Simulation summary

aluminium nitride, Co(Al) center, charge 0, spin 2, about Cs symmetry, nucleus: Al with 4 N at 1.88 to 1.90 Å, 3.13 Å from the atom with the most spin, mean of 2 alike
functional: PBEsol on HSE06 geometries
remark: not a gapped ground state in this method; the isotropic part lacks core polarization
a_iso(²⁷Al): 2.61 MHz
²⁷Al dipolar hyperfine coupling b (A_∥ = a_iso + 2b): 0.72 MHz